When a C atom (bonded to 2 H, C and Si) of intact adsorbed Si(nPr)Cl3 on amorphous Al₂O₃ with a surface OH density of 7.2 nm⁻² (coverage 0.90 per nm²) is calculated with HSE06 ΔSCF on r2SCAN+rVV10 geometries (remark: its lab check passed, but had no case like this; one small patch, and a learned potential made the glass; the surface is metastable, as it has a lower form; at best metastable, as a reacted form is lower; a bond of the surface opens), the C 1s BE (vs. E_vac of the adsorbate-free surface, one-point calibration to experiment) is 289.34 eV.
When a C atom (bonded to O and Fe; the higher in binding energy of 2 such; one of 2 alike) of gaseous pentacarbonyliron (Fe(CO)5) (isolated molecule) is calculated with r2SCAN ΔSCF on r2SCAN+rVV10 geometries, the binding energy E_b of the carbon 1s level with respect to the vacuum level on a scale anchored to one measured peak is 294.26 eV, the C 1s core-level shift with respect to C bound to 4 H atoms in gaseous CH₄ is 3.42 eV, the C 1s CLS in the initial-state approximation, relative to C bonded to 4 H in an isolated CH₄ molecule is 4.68 eV and the C 1s final-state shift (screening part only) vs. C bonded to 4 H in CH₄(g) is -1.26 eV.
We ran r2SCAN ΔSCF on r2SCAN+rVV10 geometries on a C atom (in C2H5Al; bonded to 3 H and C) of reacted AlEt3 (split into C2H5Al (on W) and 2 × C2H5 (on W)) on clean W(110) surface (coverage 0.88 per nm²) (remark: its lab check passed, but had no case like this; other products may be lower; the hole is probably overscreened in this small cell; a charge-transfer final state, so the main line may lie higher) and found that its Fermi-referenced C 1s XPS binding energy calibrated to a single measured peak is 285.06 eV.
When a C atom (in C2H5; bonded to 3 H and C) of reacted C2H4 (turned into C2H5 (with H from the slab, on Si)) on Si(100)-(2×1), with one H on each dimer atom (coverage 0.85 per nm²) is calculated with HSE06 ΔSCF on r2SCAN+rVV10 geometries (remark: other products may be lower), the C 1s BE (vs. E_vac of the adsorbate-free surface, one-point calibration to experiment) is 289.34 eV.
When a C atom (in C2H6In; bonded to 3 H and In; one of 2 alike) of reacted InMe3 (split into C2H6In (on F) and CH3 (on Hf)) on monoclinic HfO₂ (-111) surface after fluorination (18.3 × 10¹⁴ F atoms/cm²) (coverage 0.76 per nm²) is calculated with r2SCAN ΔSCF on r2SCAN+rVV10 geometries (remark: its lab check passed, but had no case like this; the surface is metastable, as it has a lower form; other products may be lower), the C 1s BE (vs. E_vac of the adsorbate-free surface, one-point calibration to experiment) is 290.45 eV.
We ran PBEsol ΔSCF on r2SCAN+rVV10 geometries on a C atom (in C12H34N4Zr; bonded to 3 H and C; C-C 1.53 Å; one of 3 alike) of reacted Zr(NEtMe)4 (turned into C12H34N4Zr (with H2 from the slab, on O)) on α-cristobalite SiO₂(101) slab with single (Q3) silanols at a coverage of 4.9 nm⁻² (coverage 0.61 per nm²) (remark: its lab check passed, but had no case like this; other products may be lower) and found that its C 1s BE (vs. E_vac of the adsorbate-free surface, one-point calibration to experiment) is 291.05 eV.
When a C atom (bonded to H, N and C; one of 2 alike) of intact adsorbed pyridine on amorphous InGaZnO₄ with a surface OH density of 6.9 nm⁻² (coverage 0.86 per nm²) is calculated with HSE06 ΔSCF on r2SCAN+rVV10 geometries (remark: its lab check passed, but had no case like this; one small patch, and a learned potential made the glass; the surface is metastable, as it has a lower form; a bond of the surface opens), the C 1s BE (vs. E_vac of the adsorbate-free surface, one-point calibration to experiment) is 291.11 eV.
When a C atom (in C10H24N3W; bonded to 3 H and C; one of 6 alike) of reacted W(NtBu)2(NMe2)2 (split into C10H24N3W (on Ru) and C2H6N (on Ru)) on bare Ru(0001) (coverage 0.63 per nm²) is calculated with RPBE ΔSCF on r2SCAN+rVV10 geometries (remark: its lab check passed, but had no case like this; other products may be lower; a charge-transfer final state, so the main line may lie higher), the Fermi-referenced C 1s XPS binding energy calibrated to a single measured peak is 285.07 eV.
When a C atom (bonded to 3 H and C; 3.4 Å above the adsorbate-free surface's top heavy atom; one of 3 alike) of intact adsorbed Si(OEt)4 on clean Rh(111) surface (coverage 1.01 per nm²) is calculated with RPBE ΔSCF on r2SCAN+rVV10 geometries (remark: its lab check passed, but had no case like this; the hole is probably overscreened in this small cell), the Fermi-referenced C 1s XPS binding energy calibrated to a single measured peak is 285.13 eV.
We ran r2SCAN ΔSCF on r2SCAN+rVV10 geometries on a C atom (in C6O6W; bonded to O and W, and to N of the surface) of reacted W(CO)6 (inserted into a surface Si-N bond) on non-crystalline Si₃N₄ functionalized with NH₂ at 4.3 groups/nm² and NH at 4.3 groups/nm² (coverage 0.86 per nm²) (remark: its lab check passed, but had no case like this; one small patch, and a learned potential made the glass; the surface is metastable, as it has a lower form; other products may be lower; less sure, as electrons probably drifted into a level that the hole pulls down) and found that its C 1s BE (vs. E_vac of the adsorbate-free surface, one-point calibration to experiment) is 290.42 eV.
We ran PBEsol ΔSCF on r2SCAN+rVV10 geometries on a C atom (in CO; bonded to O, and to 3 Cu of the surface) of reacted tricarbonyl(1,3-cyclohexadiene)ruthenium (split into C8H8O2Ru (on Cu) and CO (on Cu)) on clean Cu(111) surface (coverage 1.14 per nm²) (remark: its lab check passed, but had no case like this; other products may be lower) and found that its Fermi-referenced C 1s XPS binding energy calibrated to a single measured peak is 285.77 eV.
When a C atom (bonded to 3 F and C) of intact adsorbed CF3COOH on clean Ir(111) surface (coverage 0.98 per nm²) is calculated with r2SCAN ΔSCF on r2SCAN+rVV10 geometries (remark: its lab check passed, but had no case like this), the Fermi-referenced C 1s XPS binding energy calibrated to a single measured peak is 290.94 eV.